Computed values

Si2W, step running along the [1-11] direction on the (110) facet, C11b structure, unreconstructed, one layer high, from the vicinal (2 1 -1) surface with terraces 5.9 Å wide, third lowest-energy edge termination in PBEsol at midway chemical potentials, whose least coordinated atom is W with 5 neighbours, with 1 fewer Si atom per period than the crystal and its terraces would have | r2SCAN+rVV10 on rescaled PBEsol geometries (remark: such dipoles came out smaller than the few measured ones) | dipole moment per step-edge period μ_step (positive for a work function decrease): 0.377 D
MoSi2, step running along the [1-11] direction on the (110) facet, C11b structure, unreconstructed, one layer high, from the vicinal (2 1 -1) surface with terraces 5.9 Å wide, lowest-energy edge termination in PBEsol at midway chemical potentials, whose least coordinated atom is Si with 5 neighbours, stoichiometric | PBEsol (remark: such dipoles came out smaller than the few measured ones) | dipole moment per step-edge period μ_step (positive for a work function decrease): -0.209 D
W (Im-3m), step running along the [1-10] direction on the (110) facet, obtained from the unreconstructed stepped (5 5 -2) surface with single-layer steps and 7.9 Å terraces | RPBE on rescaled PBEsol geometries (remark: such dipoles came out smaller than the few measured ones) | dipole moment per step-edge period μ_step (positive for a work function decrease): 0.446 D
NTi (Fm-3m), step running along the [011] direction on the (100) facet, (9 -1 1) vicinal model, 13.4 Å terrace width, non-reconstructed one-layer step, energetically preferred edge termination in PBEsol halfway between the chemical potential limits, 3-coordinate N as its lowest-coordinated atom, nitrogen surplus of 0.5 atoms per edge repeat referenced to crystal and terraces | PBEsol (remark: such dipoles came out smaller than the few measured ones) | dipole moment per step-edge period μ_step (positive for a work function decrease): -0.608 D
Al3Sc, close-packed ledge of type A, with a fourfold microfacet, on (111)-oriented surfaces, L12 structure, unreconstructed, one layer high, from the vicinal (223) surface with terraces 11.6 Å wide, lowest-energy edge termination in PBEsol at midway chemical potentials, whose least coordinated atom is Sc with 7 neighbours, with 0.33 more Sc atoms per period than the crystal and its terraces would have | LDA on rescaled PBEsol geometries (remark: such dipoles came out smaller than the few measured ones) | dipole moment per step-edge period μ_step (positive for a work function decrease): 0.514 D
Cu (Fm-3m), open step along [11-2] on the (111) surface, unreconstructed, one layer high, from the vicinal (465) surface with terraces 12.6 Å wide | RPBE on rescaled PBEsol geometries (remark: such dipoles came out smaller than the few measured ones) | dipole moment per step-edge period μ_step (positive for a work function decrease): 0.257 D
AlRu (Pm-3m), surface step running in the [011] direction on the (100) facet with aluminum termination, unreconstructed, one layer high, from the vicinal (2 -1 1) surface with terraces 4.2 Å wide, second lowest-energy edge termination in PBEsol at midway chemical potentials, whose least coordinated atom is Al with 4 neighbours, with 1 more Al atom per period than the crystal and its terraces would have | RPBE on rescaled PBEsol geometries (remark: such dipoles came out smaller than the few measured ones) | dipole moment per step-edge period μ_step (positive for a work function decrease): -0.529 D
Ir (Fm-3m), close-packed ledge of type A, with a fourfold microfacet, on (111)-oriented surfaces, obtained from the unreconstructed stepped (223) surface with single-layer steps and 11.0 Å terraces | r2SCAN+rVV10 on rescaled PBEsol geometries (remark: such dipoles came out smaller than the few measured ones) | dipole moment per step-edge period μ_step (positive for a work function decrease): 0.133 D
AlNi (Pm-3m), step running along the [001] direction on the (110) facet, (210) vicinal model, 6.1 Å terrace width, non-reconstructed one-layer step, energetically preferred edge termination in PBEsol halfway between the chemical potential limits, 8-coordinate Al as its lowest-coordinated atom, aluminum surplus of 0.5 atoms per edge repeat referenced to crystal and terraces | r2SCAN+rVV10 on rescaled PBEsol geometries (remark: such dipoles came out smaller than the few measured ones) | dipole moment per step-edge period μ_step (positive for a work function decrease): 0.229 D
Al (Fm-3m), close-packed ledge of type A, with a fourfold microfacet, on (111)-oriented surfaces, obtained from the unreconstructed stepped (223) surface with single-layer steps and 11.5 Å terraces | r2SCAN+rVV10 on rescaled PBEsol geometries (remark: such dipoles came out smaller than the few measured ones) | dipole moment per step-edge period μ_step (positive for a work function decrease): -0.072 D
Ti (P63/mmc), densely packed steps that alternate between A and B on the (0001) facet, unreconstructed monatomic steps, vicinal (01-16) surface, terrace width 7.5 Å, averaged over the two alternating steps | RPBE on rescaled PBEsol geometries (remark: such dipoles came out smaller than the few measured ones) | dipole moment per step-edge period μ_step (positive for a work function decrease): 0.354 D
CoSi2, open step along [11-2] on the (111) surface, fluorite structure, unreconstructed, terrace ending in a whole Si-Co-Si layer, one layer high, from the vicinal (132) surface with terraces 7.5 Å wide, second lowest-energy edge termination in PBEsol at midway chemical potentials, whose least coordinated atom is Si with 5 neighbours, stoichiometric | RPBE on rescaled PBEsol geometries (remark: such dipoles came out smaller than the few measured ones) | dipole moment per step-edge period μ_step (positive for a work function decrease): 0.366 D